Relaxed structures from a DFT study of As on B's site next to Be on B's site in BAs (F-43m)

They can include metastable forms and reference structures, such as a clean host or a free molecule. Learned potentials proposed many of the starting structures, and made any amorphous part.

A periodic cell (As129B126Be, charge +1), relaxed in r2SCAN:
256
Lattice="-9.5691 9.5691 9.5691 9.5691 -9.5691 9.5691 9.5691 9.5691 -9.5691" pbc="T T T"
Be 9.607 7.127 -7.126
As 13.152 5.982 -5.981
As 8.372 10.758 -5.963
As 8.323 5.922 -5.922
As 5.947 8.362 -5.947
B 4.78 4.781 -4.781
B 9.555 4.758 -4.757
B 7.155 7.158 -4.757
B 7.173 11.963 -4.78
As 3.585 3.587 -3.587
As 8.372 3.57 -3.569
As 13.146 3.595 -3.594
As 5.962 5.978 -3.568
As 10.76 5.982 -3.59
As 3.578 8.371 -3.578
As 8.372 8.369 -3.586
As 5.98 10.761 -3.584
As 3.593 13.147 -3.594
B 4.788 2.394 -2.394
B 9.564 2.381 -2.38
B 14.337 2.397 -2.397
B 2.394 4.789 -2.394
B 7.175 4.781 -2.387
B 11.954 4.789 -2.392
B 4.773 7.175 -2.381
B 9.568 7.176 -2.39
B 2.387 9.567 -2.389
B 7.178 9.565 -2.391
B 4.786 11.956 -2.391
B 2.398 14.337 -2.398
As 1.355 17.778 -1.345
As 3.604 1.193 -1.192
As 8.373 1.189 -1.189
As 13.144 1.2 -1.199
As 1.194 3.605 -1.194
As 5.983 3.588 -1.192
As 10.76 3.589 -1.196
As 15.515 3.621 -1.205
As 3.583 5.985 -1.188
As 8.372 5.98 -1.196
As 1.193 8.374 -1.192
As 5.979 8.371 -1.194
As 3.589 10.76 -1.196
B 4.795 -0.004 0.005
B 9.566 -0.004 0.004
B 14.334 0.003 -0.002
As 19.114 -0.009 0.009
B 2.431 2.431 -0.011
B 7.178 2.391 0.002
B 11.953 2.395 0.001
B 16.697 2.437 0.015
B -0.003 4.795 0.002
B 4.797 4.799 -0.003
B 9.567 4.785 0
B 14.334 4.802 0.006
B 2.388 7.179 0.004
B 7.179 7.179 -0.001
B -0.001 9.569 0.002
B 4.785 9.566 0
B 9.568 9.567 0
B 2.395 11.954 -0.001
B 7.182 11.954 0.001
B 0.017 14.325 -0.016
As 3.604 -1.199 1.2
As 8.373 -1.197 1.198
As 13.147 -1.198 1.199
As 5.988 1.198 1.201
As 10.761 1.194 1.196
As 15.514 1.209 1.199
As -1.198 3.604 1.198
As 3.618 3.618 1.208
As 8.373 3.589 1.196
As 13.144 3.595 1.196
As 1.195 5.988 1.201
As 5.987 5.988 1.197
As 10.761 5.982 1.195
As -1.195 8.375 1.198
As 3.587 8.374 1.197
As 8.374 8.372 1.195
As 1.194 10.765 1.196
As 5.985 10.758 1.195
As 3.602 13.138 1.197
As -1.197 13.156 1.201
As 1.236 15.497 1.154
As 17.729 -1.344 1.344
As 1.355 1.346 1.361
B 4.79 -2.399 2.399
B 9.568 -2.39 2.39
B 14.338 -2.397 2.397
B 7.179 -0.002 2.395
B 11.956 0 2.393
B 16.676 0.031 2.424
B -0.017 2.433 2.438
B 4.806 2.405 2.401
B 9.566 2.388 2.39
B 14.335 2.406 2.395
B -2.399 4.79 2.398
B 2.393 4.795 2.398
B 7.18 4.788 2.391
B 11.953 4.787 2.391
B -0.002 7.18 2.394
B 4.783 7.177 2.39
B 9.567 7.176 2.39
B -2.39 9.571 2.391
B 2.387 9.568 2.389
B 7.178 9.564 2.389
B 4.792 11.948 2.388
B -0.001 11.96 2.394
B 2.412 14.332 2.38
B 2.459 0.002 2.458
As 8.371 -3.581 3.581
As 13.148 -3.594 3.594
As 1.236 -1.154 3.641
As 5.984 -1.196 3.592
As 10.762 -1.198 3.588
As 3.636 1.22 3.622
As 8.373 1.195 3.59
As 13.149 1.195 3.59
As 1.204 3.617 3.622
As 5.993 3.598 3.594
As 10.763 3.581 3.582
As 15.547 3.588 3.589
As -1.195 5.985 3.589
As 3.59 5.987 3.593
As 8.374 5.98 3.585
As 13.159 5.977 3.582
As -3.582 8.372 3.582
As 1.192 8.375 3.588
As 5.978 8.373 3.584
As 10.764 8.369 3.582
As -1.197 10.765 3.589
As 3.579 10.766 3.58
As 8.369 10.766 3.582
As 1.191 13.16 3.587
As 5.975 13.16 3.581
B 4.781 -4.782 4.782
B 9.573 -4.768 4.768
B 2.412 -2.379 4.807
B 7.178 -2.391 4.786
B 11.958 -2.391 4.787
B 0.017 0.017 4.814
B 4.804 -0.003 4.806
B 9.568 -0.004 4.783
B 14.335 0.003 4.8
B 2.398 2.399 4.802
B 7.179 2.391 4.787
B 11.957 2.388 4.783
B -4.784 4.783 4.784
B -0.007 4.799 4.801
B 4.785 4.786 4.786
B 9.562 4.768 4.77
B -2.389 7.178 4.781
B 2.384 7.178 4.783
B 7.17 7.172 4.78
B 11.962 7.172 4.775
B -4.772 9.572 4.771
B -0.003 9.57 4.785
B 4.765 9.563 4.768
B 9.567 9.568 4.774
B -2.394 11.957 4.789
B 2.385 11.962 4.781
As 8.363 -5.947 5.947
As 5.946 10.774 5.949
As 5.975 -3.581 5.978
As 10.762 -3.584 5.981
As 3.602 -1.197 6
As 8.372 -1.195 5.982
As 1.196 1.211 6.004
As 5.991 1.197 5.992
As 10.763 1.188 5.976
As -1.196 3.588 5.987
As 3.593 3.595 5.991
As 8.374 3.582 5.982
As 10.773 5.948 5.952
As -3.576 5.976 5.971
As 1.194 5.988 5.989
As 5.978 5.981 5.982
As -5.951 8.362 5.952
As -1.196 8.373 5.981
As 3.575 8.373 5.974
As 8.371 8.372 5.965
As -3.586 10.762 5.982
As 1.191 10.766 5.981
B 9.58 -7.129 7.129
B 9.552 7.132 7.137
B -7.138 9.58 7.138
B 7.128 9.555 7.132
B 7.172 -4.772 7.174
B 4.792 -2.388 7.19
B 9.568 -2.39 7.178
B 2.395 0.002 7.184
B 7.182 -0.001 7.185
B 0.002 2.402 7.191
B 4.786 2.391 7.182
B 9.571 2.379 7.168
B -2.39 4.782 7.179
B 2.388 4.787 7.181
B 7.173 4.781 7.175
B -4.763 7.169 7.165
B -0.003 7.18 7.181
B 4.766 7.174 7.163
B -2.391 9.567 7.179
B 2.384 9.569 7.174
As 8.217 -8.21 8.211
As -5.934 5.947 8.349
As 3.579 -3.58 8.373
As 8.369 -3.581 8.373
As 1.194 -1.195 8.374
As 5.985 -1.195 8.381
As -1.195 1.194 8.375
As 3.589 1.196 8.379
As 8.375 1.195 8.376
As -3.578 3.577 8.372
As 1.194 3.593 8.382
As 5.98 3.585 8.378
As 10.765 3.566 8.358
As -1.196 5.98 8.375
As 3.58 5.98 8.374
As 8.372 5.963 8.381
As -3.581 8.369 8.372
As 1.192 8.374 8.375
As 5.944 8.371 8.361
B 7.107 7.146 9.539
B 2.387 -2.388 9.571
B 7.178 -2.389 9.575
B 4.785 0 9.573
B 2.387 2.389 9.571
B 7.178 2.391 9.573
B -4.765 4.764 9.573
B -0.001 4.787 9.574
B 4.766 4.769 9.567
B -7.11 7.111 9.567
B -2.39 7.174 9.571
B 2.386 7.176 9.57
As 5.978 -3.584 10.766
As 3.587 -1.196 10.765
As 1.193 1.193 10.765
As 5.979 1.195 10.767
As -1.197 3.587 10.765
As 3.578 3.579 10.768
As 5.947 5.947 10.777
As -3.585 5.977 10.765
As 1.193 5.981 10.767
B 4.783 -2.39 11.961
B 2.388 -0.003 11.96
B -0.001 2.392 11.959
B 4.773 2.381 11.964
B -2.391 4.784 11.961
B 2.389 4.783 11.961
B 7.155 4.757 11.981
As 3.583 1.189 13.154
As 1.193 3.589 13.154
As 5.962 3.568 13.161
B -2.398 2.396 14.341
B 2.394 2.394 14.349
As 1.194 1.195 15.534

A periodic cell (As129B126Be, net moment 1 μB), relaxed in r2SCAN:
256
Lattice="-9.5691 9.5691 9.5691 9.5691 -9.5691 9.5691 9.5691 9.5691 -9.5691" pbc="T T T"
B 9.549 7.179 -7.157
As 8.363 5.981 -5.971
As 5.982 8.372 -5.98
As 8.377 10.759 -5.985
B 4.786 4.787 -4.787
B 9.569 4.788 -4.783
B 7.172 7.177 -4.781
B 4.784 9.566 -4.784
B 7.18 11.95 -4.788
As 8.377 3.594 -3.588
As 13.165 3.595 -3.587
As 5.98 5.982 -3.588
As 10.767 5.982 -3.588
As 3.591 8.37 -3.586
As 8.372 8.372 -3.59
As 5.981 10.759 -3.589
B 4.789 2.399 -2.397
B 9.596 2.42 -2.393
B 14.357 2.394 -2.392
B 2.394 4.786 -2.394
B 7.179 4.787 -2.394
B 11.971 4.794 -2.393
B 4.787 7.176 -2.395
B 9.566 7.178 -2.397
B 7.176 9.566 -2.393
B 4.78 11.947 -2.389
As 3.593 1.203 -1.201
As 13.162 1.198 -1.196
As 8.41 1.251 -1.176
As 5.984 3.594 -1.195
As 10.78 3.604 -1.196
As 3.595 5.982 -1.203
As 8.373 5.982 -1.198
As 1.195 8.369 -1.195
As 5.978 8.37 -1.199
As 10.76 8.372 -1.204
As 3.584 10.755 -1.192
As 8.373 10.759 -1.197
As 5.983 13.127 -1.179
As 3.398 15.351 -1.006
B 4.786 0.042 0.04
B 9.585 0.008 0.007
B 2.393 2.393 -0.001
B 7.185 2.415 0.013
B 11.967 2.397 0
B 16.748 2.382 -0.011
B 0.004 4.783 -0.004
B 4.786 4.786 -0.002
B 9.572 4.79 -0.001
B 2.404 7.173 -0.012
B 7.171 7.176 -0.006
B 11.952 7.181 -0.012
B 4.784 9.563 0.003
B 9.566 9.566 -0.005
B 2.386 11.947 0.006
B 7.177 11.944 0.013
B 2.344 16.747 0.048
B 4.792 14.297 0.052
As 3.591 -1.198 1.201
As 8.409 -1.191 1.23
As 13.165 -1.197 1.201
As 17.939 -1.197 1.196
As 1.199 1.193 1.193
As 5.989 1.229 1.227
As 10.775 1.202 1.202
As 15.551 1.187 1.186
As 3.591 3.591 1.196
As 8.377 3.602 1.206
As 13.161 3.589 1.194
As 1.215 5.982 1.177
As 5.979 5.982 1.196
As 10.764 5.984 1.191
As -1.199 8.37 1.199
As 3.587 8.369 1.197
As 8.362 8.371 1.185
As 1.19 10.755 1.202
As 5.979 10.753 1.205
As 3.583 13.12 1.234
As 1.161 15.544 1.231
B 4.786 -2.394 2.398
B 9.59 -2.395 2.413
B 14.358 -2.391 2.395
B 2.393 -0.001 2.393
B 7.182 0.003 2.402
B 11.966 -0.003 2.395
B 16.746 -0.002 2.39
B 0.004 2.389 2.388
B 4.784 2.409 2.41
B 9.57 2.394 2.394
B 14.352 2.375 2.377
B 2.396 4.783 2.388
B 7.175 4.79 2.397
B 11.96 4.784 2.39
B 0.027 7.162 2.365
B 4.783 7.175 2.393
B 9.548 7.174 2.371
B 2.391 9.562 2.398
B 7.174 9.562 2.394
B 4.787 11.937 2.416
B -0.004 11.959 2.396
B 2.388 14.349 2.404
As -1.141 5.94 3.533
As 3.588 -3.59 3.593
As 8.374 -3.586 3.593
As 13.159 -3.587 3.588
As 1.196 -1.197 3.591
As 5.984 -1.197 3.592
As 10.776 -1.198 3.599
As 3.595 1.192 3.591
As 8.376 1.198 3.595
As 13.158 1.19 3.588
As 1.214 3.573 3.587
As 5.98 3.598 3.598
As 10.765 3.587 3.589
As 15.555 3.559 3.559
As 3.587 5.981 3.588
As 8.368 5.983 3.587
As 1.192 8.37 3.59
As 5.979 8.37 3.591
As 10.731 8.378 3.552
As -1.198 10.761 3.59
As 3.588 10.753 3.601
As 8.366 10.768 3.585
As 1.194 13.154 3.596
As 5.98 13.155 3.593
Be -2.35 7.211 4.742
B 11.914 7.169 4.732
B 4.789 -4.782 4.787
B 9.564 -4.779 4.786
B 2.393 -2.392 4.786
B 7.177 -2.393 4.786
B 11.967 -2.393 4.79
B 0.002 -0.002 4.785
B 4.787 -0.003 4.785
B 9.567 -0.007 4.787
B 2.402 2.382 4.782
B 7.174 2.393 4.786
B 11.948 2.375 4.784
B 14.325 4.717 4.758
B 0.023 4.766 4.767
B 4.783 4.79 4.788
B 9.564 4.781 4.781
B 2.392 7.177 4.785
B 7.175 7.176 4.784
B 0.02 9.59 4.8
B 4.785 9.563 4.791
B 9.559 9.572 4.779
B -2.388 11.969 4.78
B 2.405 11.969 4.79
As -3.448 5.768 5.84
As 8.363 -5.971 5.981
As 13.156 -5.975 5.977
As 5.98 -3.585 5.982
As 10.765 -3.587 5.982
As 3.591 -1.198 5.981
As 8.37 -1.199 5.982
As 1.206 1.187 5.979
As 5.98 1.195 5.981
As 10.756 1.183 5.982
As -1.167 3.559 5.975
As 3.588 3.589 5.979
As 8.368 3.586 5.981
As 13.14 3.557 5.978
As 1.194 5.982 5.978
As 5.979 5.984 5.981
As 10.756 5.978 5.978
As -1.149 8.416 6.024
As 3.588 8.371 5.983
As 8.369 8.372 5.977
As -3.584 10.776 5.975
As 1.215 10.782 5.981
As 5.98 10.764 5.981
B 9.551 -7.16 7.177
B 7.173 -4.779 7.178
B 4.785 -2.391 7.177
B 9.568 -2.394 7.178
B 2.395 -0.004 7.174
B 7.17 -0.007 7.176
B 11.958 -0.006 7.177
B 0.015 2.375 7.178
B 4.783 2.394 7.173
B 9.545 2.368 7.174
B -2.366 4.717 7.205
B 11.909 4.728 7.169
B 2.391 4.788 7.173
B 7.174 4.788 7.172
As -4.796 7.17 7.188
B 0.024 7.195 7.195
B 4.784 7.178 7.176
B 9.563 7.175 7.175
B -2.319 9.645 7.187
B 2.398 9.573 7.179
B 7.176 9.566 7.174
As 5.982 -5.98 8.373
As 10.765 -5.978 8.37
As 3.592 -3.584 8.372
As 8.373 -3.588 8.374
As 5.978 -1.198 8.373
As 3.588 1.198 8.368
As 8.36 1.184 8.373
As 1.198 3.589 8.369
As 5.979 3.595 8.365
As 10.727 3.551 8.378
As -1.185 5.98 8.369
As 3.589 5.985 8.369
As 8.368 5.979 8.373
As 1.216 8.374 8.388
As 5.98 8.371 8.37
As 10.76 8.371 8.37
As 8.37 10.761 8.366
As -3.385 8.56 8.549
B 4.788 -4.781 9.57
B 7.176 -2.392 9.569
B 4.782 0.004 9.563
B 9.563 -0.007 9.57
B 2.392 2.397 9.563
B 7.171 2.4 9.556
B 0.002 4.784 9.57
B 4.785 4.794 9.559
B 9.557 4.78 9.573
B -2.34 7.169 9.616
B 2.404 7.181 9.578
B 7.175 7.178 9.568
B 4.787 9.565 9.566
As 8.374 -5.996 10.747
As 3.573 -1.195 10.745
As 5.98 1.213 10.746
As 5.983 -3.587 10.767
As 1.19 1.202 10.755
As -1.197 3.587 10.765
As 3.587 3.604 10.75
As 8.365 3.584 10.767
As -3.586 5.978 10.774
As 1.201 5.984 10.766
As 5.98 5.982 10.763
B 7.194 -4.803 11.938
B 4.766 -2.374 11.937
B 2.385 0.008 11.945
B 7.161 0.02 11.94
B 4.785 2.42 11.934
B -0.002 2.394 11.96
B -2.389 4.781 11.966
B 2.393 4.79 11.958
B 7.175 4.788 11.961
As 3.592 -3.589 13.146
As 5.937 -1.153 13.11
As 3.568 1.251 13.12
As 1.186 3.602 13.153
As 5.98 3.594 13.153
B 4.774 0.076 14.28
B 2.379 2.415 14.345
B -2.394 2.393 14.356
As 3.412 -1.009 15.346
As 1.165 1.229 15.541
B 2.352 0.042 16.745
B -0.001 -0.001 19.137

A periodic cell (As129B126Be, charge -1), relaxed in r2SCAN:
256
Lattice="-9.5691 9.5691 9.5691 9.5691 -9.5691 9.5691 9.5691 9.5691 -9.5691" pbc="T T T"
Be 9.6 7.143 -7.143
As 13.153 5.983 -5.983
As 5.956 8.371 -5.957
As 8.372 10.763 -5.975
As 8.337 5.93 -5.93
B 4.78 4.78 -4.78
B 9.553 4.758 -4.758
B 7.159 7.16 -4.765
As 3.583 3.584 -3.584
As 8.375 3.57 -3.57
As 13.146 3.594 -3.594
As 5.966 5.98 -3.573
As 10.762 5.984 -3.593
As 3.58 8.372 -3.58
As 8.375 8.371 -3.593
As 5.981 10.762 -3.587
As 3.593 13.148 -3.594
B 4.782 2.388 -2.388
B 9.564 2.381 -2.381
B 14.339 2.399 -2.399
B 2.388 4.781 -2.388
B 7.174 4.78 -2.389
B 11.953 4.792 -2.394
B 4.774 7.173 -2.382
B 9.569 7.178 -2.393
B 2.388 9.566 -2.389
B 7.181 9.565 -2.394
B 4.789 11.955 -2.393
B 2.401 14.339 -2.4
As 17.694 1.421 -1.421
As 1.405 17.706 -1.391
As 3.585 1.191 -1.191
As 8.373 1.19 -1.19
As 13.148 1.201 -1.201
As 1.193 3.583 -1.192
As 5.981 3.588 -1.193
As 10.761 3.589 -1.197
As 3.583 5.982 -1.19
As 8.372 5.981 -1.198
As 1.194 8.373 -1.194
As 5.981 8.371 -1.197
As 3.589 10.761 -1.197
B 4.786 -0.006 0.006
B 9.567 -0.002 0.002
B 14.342 0.005 -0.005
B 2.434 2.432 0.012
B 7.177 2.39 0.001
B 11.955 2.395 -0.001
B 16.681 2.451 0.003
B -0.004 4.784 0.003
B 4.803 4.804 0.001
B 9.567 4.786 -0.001
B 2.388 7.176 0.003
B 7.183 7.182 -0.001
B 0.001 9.569 0
B 4.786 9.565 -0.001
B 2.395 11.956 -0.003
B 0.018 14.333 -0.019
As 3.594 -1.204 1.204
As 8.374 -1.195 1.195
As 13.153 -1.195 1.195
As 5.984 1.196 1.199
As 10.762 1.193 1.193
As 15.523 1.217 1.199
As -1.202 3.591 1.202
As 3.62 3.618 1.205
As 8.373 3.588 1.195
As 13.144 3.599 1.194
As 1.194 5.982 1.199
As 5.991 5.991 1.194
As 10.761 5.984 1.195
As -1.193 8.374 1.195
As 3.586 8.372 1.195
As 8.376 8.374 1.195
As 1.192 10.765 1.192
As 5.987 10.757 1.195
As 3.605 13.139 1.195
As -1.194 13.162 1.198
As 1.242 15.507 1.153
As 17.739 -1.324 1.324
As 1.405 1.391 1.432
B 4.792 -2.396 2.396
B 9.569 -2.387 2.387
B 14.345 -2.394 2.394
B 7.178 -0.001 2.394
B 11.959 0 2.391
B 16.683 0.027 2.412
B -0.002 2.442 2.45
B 4.807 2.406 2.402
B 9.568 2.384 2.385
B 14.335 2.405 2.391
B -2.395 4.789 2.394
B 2.394 4.794 2.398
B 7.182 4.789 2.391
B 11.953 4.786 2.389
B -0.002 7.178 2.392
B 4.785 7.178 2.39
B 9.568 7.177 2.392
B -2.386 9.57 2.387
B 2.383 9.569 2.383
B 7.18 9.564 2.391
B 4.791 11.949 2.386
B -0.001 11.962 2.391
B -2.41 14.334 2.409
B 2.412 14.334 2.375
B 2.474 0.015 2.473
As 8.374 -3.577 3.577
As 13.153 -3.592 3.592
As 1.242 -1.153 3.631
As 5.986 -1.196 3.593
As 10.764 -1.198 3.587
As 3.647 1.214 3.629
As 8.374 1.194 3.588
As 13.152 1.196 3.589
As 1.198 3.624 3.626
As 5.994 3.597 3.592
As 10.762 3.575 3.575
As -1.195 5.985 3.59
As 3.589 5.987 3.591
As 8.375 5.979 3.584
As 13.158 5.978 3.582
As -3.578 8.375 3.578
As 1.191 8.374 3.585
As 5.976 8.373 3.583
As 10.763 8.37 3.587
As -1.197 10.767 3.588
As 3.572 10.764 3.572
As 8.371 10.764 3.587
As 1.193 13.162 3.586
As 5.977 13.159 3.581
B 4.781 -4.781 4.781
B 9.569 -4.762 4.762
B 2.412 -2.375 4.805
B 7.18 -2.39 4.785
B 11.959 -2.393 4.787
B 0.018 0.019 4.805
B 4.817 0.001 4.816
B 9.57 -0.005 4.782
B 14.337 0 4.798
B -2.392 2.392 4.786
B 2.401 2.4 4.799
B 7.182 2.392 4.789
B 11.959 2.387 4.781
B -4.783 4.783 4.782
B -0.002 4.809 4.81
B 4.786 4.787 4.786
B 9.568 4.759 4.76
B -2.387 7.178 4.78
B 2.384 7.18 4.783
B 7.174 7.175 4.78
B 11.963 7.171 4.775
B -4.766 9.568 4.766
B -0.003 9.57 4.784
B 4.753 9.568 4.754
B 9.565 9.566 4.785
B -2.395 11.958 4.789
B 2.384 11.963 4.777
B 7.171 11.965 4.773
As 8.367 -5.946 5.946
As 10.767 5.943 5.945
As 5.939 10.768 5.939
As 5.977 -3.581 5.979
As 10.764 -3.588 5.981
As 3.605 -1.195 5.999
As 8.375 -1.197 5.983
As 1.197 1.212 5.998
As 5.999 1.196 5.999
As 10.764 1.189 5.976
As -1.193 3.59 5.986
As 3.593 3.594 5.991
As 8.376 3.584 5.979
As -3.575 5.977 5.972
As 1.193 5.994 5.994
As 5.979 5.982 5.981
As -5.949 8.365 5.951
As -1.196 8.374 5.982
As 3.575 8.375 5.97
As 8.367 8.367 5.978
As -3.588 10.762 5.981
As 1.192 10.766 5.98
B 9.559 -7.128 7.128
B 9.567 7.119 7.127
B -7.135 9.557 7.137
B 7.112 9.566 7.118
B 7.171 -4.773 7.173
B 4.791 -2.386 7.189
B 9.57 -2.393 7.179
B 2.395 0.003 7.182
B 7.188 0 7.189
B 0.004 2.401 7.188
B 4.789 2.393 7.183
B 9.573 2.381 7.168
B -2.387 4.78 7.177
B 2.39 4.789 7.182
B 7.177 4.783 7.177
B -4.762 7.167 7.164
B -0.001 7.184 7.185
B 4.766 7.178 7.164
B -2.392 9.568 7.179
B 2.386 9.57 7.174
As 5.939 -5.939 8.371
As 3.572 -3.572 8.374
As 8.371 -3.587 8.374
As 1.192 -1.192 8.373
As 5.987 -1.195 8.381
As -1.191 1.192 8.374
As 3.589 1.197 8.377
As 8.378 1.196 8.377
As -3.57 3.571 8.373
As 1.195 3.593 8.38
As 5.981 3.587 8.377
As 10.766 3.571 8.357
As -5.922 5.94 8.356
As -1.195 5.981 8.375
As 3.583 5.981 8.373
As 8.372 5.975 8.375
As -3.585 8.37 8.373
As 1.193 8.376 8.376
As 5.953 8.37 8.352
As 9.576 -9.528 9.528
B 7.113 7.157 9.542
B 4.753 -4.754 9.571
B 2.383 -2.383 9.569
B 7.18 -2.391 9.574
B 0.001 0 9.569
B 4.786 0.001 9.573
B -2.381 2.38 9.569
B 2.388 2.389 9.572
B 7.181 2.394 9.573
B -4.752 4.753 9.568
B 0.001 4.787 9.574
B 4.768 4.771 9.569
B -7.095 7.096 9.555
B -2.391 7.175 9.57
B 2.39 7.178 9.569
As 5.976 -3.583 10.765
As 3.586 -1.195 10.766
As 1.194 1.194 10.765
As 5.981 1.197 10.767
As -1.194 3.586 10.766
As 3.58 3.58 10.766
As -3.583 5.976 10.765
As 1.195 5.982 10.767
As 5.956 5.957 10.767
B 4.785 -2.39 11.96
B 2.388 -0.003 11.963
B 0.001 2.39 11.962
B 4.774 2.382 11.965
B -2.39 4.785 11.959
B 2.39 4.782 11.962
As 5.979 -5.981 13.156
As 3.583 1.19 13.157
As 1.195 3.588 13.157
As 5.966 3.573 13.158
B 2.388 2.388 14.357
As 1.193 1.192 15.556
